Simulation summary

* BaLaCuS3 (barium lanthanum copper sulfide) [No. 62], (100) facet, terminated by Ba over S, LaS, Cu and S, from the bulk band edges: HSE06 ionization energy 2.89 eV
* 4H-SiC, defect pair of an interstitial N atom and O on the C site: HSE06 (remark: O_C–N_i(+1) can rearrange into a lower defect; O_C–N_i can rearrange into a lower defect; N_i can rearrange into a lower defect) binding energy of the complex (p-type limit, EF = Ev, positive if bound) -0.18 eV, binding energy of the complex (EF = Ev + Eg/2, positive if bound) 2.47 eV
* alpha-VO(SO4) [No. 85], (001) facet, terminated by O over 4 O: r2SCAN+U+rVV10 surface formation energy 0.32 J/m²
* Nb2Pd3Se8 (niobium palladium selenide) [No. 55], Ce on the Pd site, Wyckoff site 4g, x = 0.14, y = 0.28, z = 0: r2SCAN with HSE06 band edges (remark: further charges may be stable) emission FWHM at room temperature for electron capture in charge state +2 0.23 eV
* Cs2B12H12 [Fm-3], (110) surface, ending in H over 2 H, B and B2H2: r2SCAN outward relaxation of surface H atoms relative to the slab center -0.08 Å
* Ag2Nb4O11 [R-3c], (01-12) surface, ending in 0.5 O (out of AgO) over half a plane of NbO, AgO0.5 (out of AgO) and O: r2SCAN outward relaxation of surface O atoms relative to the slab center 0.59 Å
* Sr4PtZr3O12 (strontium platinum zirconium oxide) [No. 2], (100) facet, terminated by O over O and O, from the bulk band edges: HSE06 E_vac − E_CBM 2.71 eV
* InAsS3 [No. 36]: HSE06 calculated monolayer band gap 1.67 eV
* Zr2As2TeSe(010) surface [No. 44], terminated by As over Zr2TeSe: r2SCAN surface formation energy 0.50 J/m²
* VOF3 [No. 14], interstitial H atom, atomic chemical potentials pinned by the products of host decomposition: r2SCAN+rVV10 with HSE06 band edges defect formation energy at the valence band maximum (q = +1) -2.93 eV, defect formation energy at the valence band maximum (q = 0) 0.68 eV
* ScMnAl intermetallic [No. 74], neutral Al vacancy, Al-rich chemical potentials: r2SCAN ΔEf without atomic relaxation 2.63 eV, net moment change 0.0 Bohr magnetons
* K8At5Br3 [R-3m], O on Br's site, in the growth that favours it most: r2SCAN+rVV10 with HSE06 band edges formation energy (EF = Eg/2) 1.42 eV
* Ca4Hf4O11 (calcium hafnium oxide) [No. 6], (010) facet, terminated by half a plane of Ca2O over 2 O, from the bulk band edges: HSE06 ionization energy 3.44 eV
* AsSe2 [C2/m], Se vacancy, site 4i at 0.47 0 0.17: r2SCAN+rVV10 with HSE06 band edges (remark: further charges may be stable; By its imaginary polar vibration the perfect crystal would distort at 0 K, and these numbers are for the undistorted form) (0/2-) transition level above the valence band 0.39 eV, (0/2-) transition level below the conduction band 0.72 eV
* PbPtF6 (lead platinum fluoride) [No. 166], (10-10) facet, terminated by F over 2 F and PbPt, from the bulk band edges: r2SCAN ionization energy 8.54 eV
* Pt2SnS6 (platinum tin sulfide) [No. 12], S vacancy, site multiplicity 4, Wyckoff letter i, coordinates 0.33, 0, 0.9: r2SCAN+rVV10 with HSE06 band edges (remark: further charges may be stable) zero-phonon line for hole capture in charge state 0 1.18 eV, lattice reorganization energy λ (h⁺ capture, initial q = 0) 0.35 eV, mean phonon energy Eph for capture of a hole by the 0 charge state 16 meV, S (Huang–Rhys, lower bound) for h⁺ capture at q = 0 21.6, classical NMP hole-capture barrier (initial charge state 0) 0.49 eV, Eem (radiative h⁺ capture, initial charge 0) 0.83 eV